Computed values

r2SCAN+rVV10 predicts that a free-standing (101) slab of polar orthorhombic (Pca21) ZrO$_2$ with 4 cation layers (c as polar axis, F⁻ bound to the positive polar surface and F on O sites of the negative one, areal density 1 per 37 Å² each) (remark: not checked against measurements) has an eff. coordination no., cation layer 1 from the positive-polarization side of 5.1, an eff. coordination no., cation layer 2 from the positive-polarization side of 6.6, an eff. coordination no., cation layer 3 from the positive-polarization side of 6.8 and an eff. coordination no., cation layer 4 from the positive-polarization side of 5.0.
r2SCAN+rVV10 predicts that a free-standing (111) slab of monoclinic (P21/c) Hf$_{0.5}$Zr$_{0.5}$O$_2$ with 5 cation layers (interleaved Hf and Zr planes, top and bottom surfaces each with 1 H$_2$O adsorbed per 49 Å² cell) (remark: not checked against measurements; sensitive to the arrangement of H) has an ECoN in cation layer 1 (numbered from the side with the higher vacuum level) of 5.9, an ECoN in cation layer 2 (numbered from the side with the higher vacuum level) of 6.6, an ECoN in cation layer 3 (numbered from the side with the higher vacuum level) of 6.7, an ECoN in cation layer 4 (numbered from the side with the higher vacuum level) of 6.6 and an ECoN in cation layer 5 (numbered from the side with the higher vacuum level) of 5.9.
r2SCAN+rVV10 predicts that a free-standing (011) slab of polar orthorhombic (Pca21) HfO$_2$ with 4 cation layers (without surface passivation, polar axis along [001]) (remark: not checked against measurements; it may have no barrier to the lower form; only metastable) has an eff. coordination no., cation layer 1 from the positive-polarization side of 4.7, an eff. coordination no., cation layer 2 from the positive-polarization side of 6.2, an eff. coordination no., cation layer 3 from the positive-polarization side of 6.3 and an eff. coordination no., cation layer 4 from the positive-polarization side of 5.2.